Calculated properties

Within r²SCAN, GaAlNP (space group Pmn2$_1$) is found to have a θ$_D$ from the mean sound velocity of 554.6 K.
Na$_2$SnBi$_5$ (space group I4/mmm) was studied in MACE-MPA-0 (machine-learned potential), where its θ$_D$ from the mean sound velocity equals 131.9 K.
ordered Sn$_{0.5}$Si$_{4.5}$C (space group P3) was studied in MACE-MPA-0 (machine-learned potential), where its θ$_D$ from the mean sound velocity equals 426.5 K.
In the lab, AlNi3 (Pm-3m) shows a Debye temperature of 360 K (X-ray diffraction). Within MACE-MPA-0 (machine-learned potential), γ′-AlNi$_3$ (space group Pm-3m) is found to have a θ$_D$ from the mean sound velocity of 470.4 K.
WMoSO$_3$ (space group Amm2) was studied in PET-MAD-S 1.6 (machine-learned potential), where its θ$_D$ from the mean sound velocity equals 485.7 K.
Within GGA-PBE, TiSiC$_2$ (space group P3m1) is found to have a θ$_D$ from the mean sound velocity of 687.3 K.
Within GGA-PBE, B$_2$AsN (space group P-4m2) is found to have a θ$_D$ from the mean sound velocity of 914.1 K.
ZrSnGeSiO$_8$ (space group Pm) was studied in SevenNet-0 (machine-learned potential), where its θ$_D$ from the mean sound velocity equals 632.0 K.
Within MACE-MPA-0 (machine-learned potential), SiGe3 (space group P-4m2) is found to have a θ$_D$ from the mean sound velocity of 362.7 K.
ordered SnSe$_{0.5}$S$_{1.5}$ (space group R-3m) was studied in PET-MAD-S 1.6 (machine-learned potential), where its θ$_D$ from the mean sound velocity equals 271.8 K.
Hg$_3$ZnSe$_2$S$_2$ (space group Pm) was studied in Stillinger-Weber (force field), where its θ$_D$ from the mean sound velocity equals 204.3 K.
Zr$_2$NbMn$_8$Al (space group P3m1) was studied in SevenNet-0 (machine-learned potential), where its θ$_D$ from the mean sound velocity equals 277.6 K.